When PaPtNaSe$_3$ (Cmcm) is calculated with r²SCAN, the electronic band gap at the r2SCAN level without SOC is 0.45 eV.
We ran r²SCAN on Sn$_4$In$_3$ZnBa$_2$ (P-4m2) and found that its bulk modulus is 43 GPa.
When Co$_4$MnTi$_3$ (R-3m) is calculated with r²SCAN, the perceptual lightness L* is 78, the color coordinate a* is -1, the CIELAB b* is -2 and the CIELAB chroma is 3.
We ran r²SCAN+rVV10 on formic acid (CH$_2$O$_2$) (Pna2$_1$) and found that its electron effective mass along [001] is 2.3 m_0, its conduction-band effective mass along b is 3.3 m_0 and its m$_e$* along a is 4.6 m_0.